First-principles data

DD-r2SCAN run on MgO [Fm-3m], Au on Mg's site, net spin 1 μB at charge 0 and 0 μB at charge -1 finished: total mass-weighted distortion ΔQ (0/-1) = 1.73 amu^½ Å, largest shift in atomic position between the relaxed 0 and -1 charge states = 0.15 angstrom
DFT (r2SCAN) run on zinc-blende InP [F-43m, #216], Tc_In center, net spin 2 μB at charge +2 and 1 μB at charge +1 (remark: one charge would lose its carrier to a band) finished: total mass-weighted distortion ΔQ (+2/+1) = 1.29 amu^½ Å, largest shift in atomic position between the relaxed +2 and +1 charge states = 0.03 angstrom